{"formula": "TeSe", "sg": "P1, No. 1", "xc": "r²SCAN", "Frohlich binding (hole) [meV]": 4, "Frohlich binding (electron) [meV]": 2}